Simulation summary

1. monoclinic Li$_{2}$MnF$_{4}$ (P2$_{1}$/c): r2SCAN+U largest atomic moment 4.26 μB, magnetisation 0.00 T, lead of parallel spins over the best other order -10 meV per magnetic atom
2. ZnMn2O4 (I41/amd): r2SCAN+rVV10 largest atomic moment 3.23 μB, magnetisation 0.00 T, lead of parallel spins over the best other order -71 meV per magnetic atom
3. MoTcCl7 (C2/m): r2SCAN+rVV10 largest atomic moment 1.66 μB, magnetisation 0.00 T
4. rhombohedral UB$_{9}$ (R$\bar{3}$m): PBE largest atomic moment 1.38 μB, magnetisation 0.00 T, size of the spin polarisation at Fermi level 0.0 %, lead of parallel spins over the best other order -25 meV per magnetic atom
5. KCrOsO6 (Imma): r2SCAN+rVV10 (remark: the magnetic order is undecided) largest atomic moment 1.50 μB, magnetisation 0.29 T, size of the spin polarisation at Fermi level 100 %, lead of parallel spins over the best other order -0.1 meV per magnetic atom
6. triclinic Cd$_{2}$CoFeO$_{6}$ (P$\bar{1}$): r2SCAN+U largest atomic moment 3.35 μB, magnetisation 0.76 T, size of the spin polarisation at Fermi level 100 %, lead of parallel spins over the best other order 16 meV per magnetic atom
7. rhombohedral ScMnRh$_{4}$Sb$_{2}$ (R$\bar{3}$m): r²SCAN largest atomic moment 3.94 μB, magnetisation 0.00 T, size of the spin polarisation at Fermi level 0.0 %, lead of parallel spins over the best other order -5 meV per magnetic atom
8. tetragonal CoMnF$_{6}$ (P4/mmm): r2SCAN+U largest atomic moment 3.12 μB, magnetisation 0.77 T, size of the spin polarisation at Fermi level 56 %, lead of parallel spins over the best other order 10 meV per magnetic atom